Computed values

Within r²SCAN+rVV10, Cd4 S1 Se1 Te2(001) (space group I-42m) is found to have a surface energy of 0.52 J m-2.
Within r²SCAN+rVV10, Ag1 Co1 La2 (space group P21/m) is found to have a shear modulus of 16 GPa and a Young's modulus of elasticity of 43 GPa.
Ge1 Pt1 Sc2 (space group P21/m) was studied in r²SCAN, from the optical spectrum, where its plasma frequency of the conduction electrons equals 2.08 eV.
Within HSE06, Sr3Sc(BO3)3 (space group R-3) is found to have a calculated minimum direct band gap of 6.73 eV and a calculated energy gap including spin-orbit interaction of 6.66 eV.
C3 Ti1 V2 (space group C2/m) was studied in r²SCAN, where its line resistivity at 8 nm linewidth and 300 K (square cross-section, r2SCAN with any spin-orbit coupling correction) equals 45.4 uOhm cm, its Drude relaxation time at room temperature (r2SCAN, with any spin-orbit correction) equals 6.1 fs, its electrical resistivity due to phonon scattering at 77 K in the Ziman approximation, using r2SCAN with any correction for spin-orbit interaction equals 3.28 uOhm cm, its r²SCAN intraband plasma frequency with spin-orbit coupling correction, if any equals 4.55 eV, its d ln ρ_e-ph/dT at room temperature (r2SCAN, SOC-corrected where applicable) equals 0.443 % per K and its r2SCAN electrical resistivity anisotropy ratio (max/min, including any SOC correction) equals 1.34.
double perovskite Ca2InTaO6 was studied in r²SCAN+rVV10 with the gap of HSE06, with independent particles, where its film extinction coefficient at 633 nm equals 0.00 and its index of refraction of the film at 633 nm equals 2.02.
orthorhombic SrSnO3 (space group Pnma) was studied in DD-r²SCANH with spin-orbit coupling, where its calculated E_gap equals 4.85 eV. Measurements on SrSnO3 (Pnma) find an optical gap of 3.88 eV (orthorhombic, powder, UV-Vis reflectance).
Within r²SCANh, Ba1 O12 Sc2 Se4 (space group P-1) (remark: without LO-TO splitting) is found to have a highest-frequency Γ mode without LO–TO splitting of 906 cm-1.
Within Boltzmann equation in r²SCAN, Ag1 Ba2 F8 La1 (space group I4/mmm) is found to have a r2SCAN BTE mode-averaged phonon linewidth normalized by frequency at room temperature of 16.40 %.
Within r²SCAN, the (101) surface of DyIr2Si2 (space group P4/nmm) is found to have a work function Φ of 3.75 eV.
Within r²SCAN, C5 Ir3 Sr4 (space group C2/m) is found to have a spectral width of the transparent region above the lowest plasmon frequency of 0.00 eV, a photon-energy span of the hyperbolic band of 0.72 eV, a chroma of 1, a L* value of 65.2, a redness (a*) of 0.00 and a b* value of -1.
BaV4O9 (space group P4/n) was studied in Meep, on r²SCAN+U with the gap of HSE06, where its extinction ratio of the wire grid at 365 nm equals 0.0 dB and its wire-grid polarizer transmittance at 365 nm equals 96 %.
Within HSE06, Mg1 N2 Zr1 (space group R-3m) is found to have a formation energy of -1.48 eV atom⁻¹.
Cu5 Mn7 O16 (space group C2/m) (gap: HSE06, wavelength: 193, period: 100, width: 30, height: 150) was studied in Meep, on r²SCAN+U, where its extinction ratio of the wire grid at 193 nm equals 19.2 dB and its wire-grid polarizer transmittance at 193 nm equals 32 %.
O9 Ti2 V4 (space group P-3c1) (gap: HSE06, wavelength: 540, thickness: 500) was studied in r²SCAN+U with independent particles and HSE06's gap, where absorption reaches 1 per μm, where its absorption onset (α = 1 μm⁻¹) equals 1.64 eV.
Al1 Sn1 V6 (space group Pm-3) was studied in r²SCAN, where its calculated E_gap equals 0.00 eV.
As2 Sr1 Zn2 (space group P-3m1) was studied in HSE06, where its net magnetic moment μ equals 0.00 μB/atom.
Within HSEsol, Ag1 Al3 As2 Te2 (space group P-4m2) is found to have a high-frequency dielectric constant of 7.84, a lowest optical phonon frequency at Γ of 36 cm-1 and a top of the phonon spectrum at Γ with the LO–TO correction applied of 387 cm-1.
Cl6 Hg3 S2 Zr1 (space group P21/c) was studied in r²SCAN+rVV10, where its formation energy equals -1.26 eV atom⁻¹.
Within r²SCAN, V2GaN (space group P63/mmc) is found to have a ρ_calc of 6.60 g/cm^3, a formation energy ΔE_cp relative to the most competing phases of -6 meV per atom, an energy of cohesion of 5.09 eV atom⁻¹ and an electronic density of states at the Fermi level N(E_F) of 0.68 per eV per atom.
Within strained cells' levels (r²SCAN, without spin-orbit coupling), wakefieldite (YVO4) is found to have a deformation potential Ξ of the conduction band of 0.9 eV.
K2 S1 (space group Fm-3m) was studied in r²SCAN, where its bulk modulus equals 20 GPa.
Within r²SCAN, the (111) surface of Lu4Hf3O12 (space group P-1) is found to have a surface energy of 1.06 J m-2.
Rb2TiO3 (space group Cmce) was studied in Meep, on r²SCAN with the gap of HSE06, where its flat-lens zone efficiency η under 633 nm illumination equals 13.9 %.